| formula | space group | case | method | remark | result |
|---|---|---|---|---|---|
| TiNbAl2 | P4/mmm, No. 123 | neutral Ti antisite on the Al site, supercell size: 32 atoms | MS0 | - | density of states within about 0.4 eV of the Fermi level 0.623 states/eV per atom |
| Rb2NbO3F | I4mm, No. 107 | - | PBEsol | - | lowest optical phonon at the zone centre (negative if imaginary) -50.91 cm⁻¹ |
| Sr2YSbO6 | R-3 | (11-20) surface, 5.9 Å film | HLE16 | - | electron affinity 3.52 eV |
| SrPdNiZn | R3m, No. 160 | neutral Zn antisite on the Pd site, supercell size: 32 atoms | HSE12 | - | density of states within about 0.4 eV of the Fermi level 0.327 states/eV per atom |
| GaAl3As3Bi | R3m, No. 160 | - | PET-OMAD-S (machine-learned potential) | - | elastic constant C44 27.11 GPa; highest zone-centre vibration of the computed cell 348.7 cm⁻¹; Poisson's ratio (Hill average) 0.277; longitudinal speed of sound in a polycrystal 4.474 km/s; transverse speed of sound in a polycrystal 2.486 km/s; elastic Debye temperature 282.3 K |
| AlB2-type TaB2 | P6/mmm | Au substituting for Ta, 1 in 24 | SOGGA | doubtful: it includes the strain energy of another functional's geometry | substitution energy 5.35 eV |
| (010)-oriented RuAgO4 surface | P-1, No. 2 | 4.8 Å thick layer | PBEsol | - | surface energy 0.36 J/m2 |
| TiGeO4 | P2_12_12, No. 18 | Si-for-Ge substitution, 1-in-8 replacement | r2SCAN+D3(BJ)+SOC | doubtful: the cell isn't fully relaxed | substitution energy -2.80 eV |